{"compound": "amorphous InGaZnO₄ cooled from the melt at 3 K/ps", "system": "nearest metal to an H on metal at interstitial H (charge -1)", "method": "LAK ΔSCF on r²SCAN geometries", "remark": "not checked against measurements; a learned potential made the glass; without the cell's charged background, about 0.2 eV higher per unit of positive charge; most sites include a lasting rearrangement of the glass; most sites probably have a lower form", "Zn 2p core-level binding energy shift relative to the Zn average in the defect-free film, averaged over the 10 sites bonded to 3 O and 1 H [eV]": -0.05, "Zn 2p core-level binding energy shift relative to the Zn average in the defect-free film, averaged over the 5 sites bonded to 4 O and 1 H [eV]": -0.12}